Formula  Symmetry  Case  Functional  Result
KNiGa2(PO4)3·2H2O  C2/c  at 300 K  r2SCAN+U  lattice thermal conductivity in 100 nm grains 1.2 W/(m K); lattice thermal diffusivity 0.61 mm²/s; heat capacity weighted anharmonic linewidth percent of frequency 3.3
Cs3VO(CO3)(O2)2  Cm  at 300 K  r2SCAN  lattice thermal conductivity in 100 nm grains 0.49 W/(m K); heat capacity weighted anharmonic linewidth percent of frequency 5.3
Sc2(SeO3)2(SeO4)  P2_1/c  at 300 K  r2SCAN  lattice thermal conductivity in 100 nm grains 0.99 W/(m K); heat capacity weighted anharmonic linewidth percent of frequency 4.5
Zn4P6N12Te  I-43m  at 600 K  r2SCAN  lattice thermal conductivity in 100 nm grains 4.4 W/(m K)
NaY(SO4)2  P2_1/m  at 300 K  r2SCAN  lattice thermal conductivity in 100 nm grains 1.8 W/(m K); heat capacity weighted anharmonic linewidth percent of frequency 2.9
Cd3Al2Si3O12 garnet  -  at 300 K  r2SCAN  lattice thermal conductivity in 100 nm grains 3.5 W/(m K); isochoric heat capacity 2.73 MJ/(m³ K); heat capacity weighted anharmonic linewidth percent of frequency 1.5; cubic forces at classical thermal displacements percent of harmonic 13
CaNi3(CO3)4  R32  at 300 K  r2SCAN+U  lattice thermal conductivity in 100 nm grains 2.8 W/(m K); heat capacity weighted anharmonic linewidth percent of frequency 2.2
erbium aluminum garnet (Er3Al5O12)  -  at 300 K  r2SCAN  lattice thermal conductivity in 100 nm grains 3.8 W/(m K); isochoric heat capacity 2.72 MJ/(m³ K); heat capacity weighted anharmonic linewidth percent of frequency 1.4; cubic forces at classical thermal displacements percent of harmonic 13